Calculated properties

Compound  Symmetry  System  Theory  DOS within ~0.4 eV of EF [states/eV per atom]
Cu3In  I4/mmm, tetragonal  -  r²SCAN+D4+SOC  0.270
Mg3Cu8Zn  Cm, monoclinic  neutral copper vacancy defect (VCu) (site 5 of 6), 36 atoms per supercell  DFT-r2SCAN  0.348
Hf2ZrIrAu2Al3  Amm2, orthorhombic  neutral gold vacancy defect (VAu), 36 atoms per supercell  OFR2  0.563
Hf2Ge  I4/mcm, tetragonal  gold substituting for hafnium (AuHf), site fraction 1/16  HSEsol  0.409